Calculated properties

Q: What does RPBE give for O grain-boundary diffusion in the (10-11)[1-210] symmetric tilt GB of HCP Ti (remark: the same calculation in r2SCAN missed its lab check)?
A: The excess energy of O on a substitutional site over the most favorable O configuration there is 1.78 eV and the interstitial O energy relative to the most stable O site there is 0.00 eV.